Computed values

r²SCAN run on L21 Ni₂MnSb finished: orbital-resolved DOS at EF for Ni 3d (eV⁻¹ per Ni atom) = 0.52, orbital-resolved DOS at EF for Mn 3d (eV⁻¹ per Mn atom) = 0.39, orbital-resolved DOS at EF for Sb 5s (eV⁻¹ per Sb atom) = 0.055, orbital-resolved DOS at EF for Sb 5p (eV⁻¹ per Sb atom) = 0.32
r²SCAN run on La₄Pd₂Au₅ [P2/m] finished: average QTAIM charge of La = 1.61 e, average QTAIM charge of Pd = -0.89 e, average QTAIM charge of Au = -0.93 e